Calculated properties

crystal	symmetry	case	method	volume [Å³ per atom]
Nb3RuS6	#182	-	DFT-LDA	16.3
SrFeScO4	P-1	-	r2SCAN+U+rVV10	13.6
Ac2AgIn	P4/mmm	-	r²SCAN	32.8
GdKS4Si	#4	-	r²SCAN	25.1
CsEuF3	#221	-	r²SCAN	21.8
ZrGe	Pnma	-	r²SCAN	18.8
B4MoU	#65	-	GGA-PBEsol	10.2
CdFe2MgS5	#156	-	r²SCAN	20.6
Zr5S9Cl2	C2/m	-	r²SCAN	25.1
Li5Cr8Mo3O19	P1	-	r2SCAN+U	9.9
Br6Cs2NbV	#164	-	r2SCAN+U	32.8
Au2O2Sr	#141	-	r2SCAN+rVV10	17.1
Cs3I6Lu	#5	-	r2SCAN+rVV10	56.4
NaTlMnO4	P-3m1	-	r²SCAN	14.8
Rb2HgPtF6	Fm-3m	-	r²SCAN	20.5
Nb4NiSi	P4/nbm	no spin	r²SCAN	15.9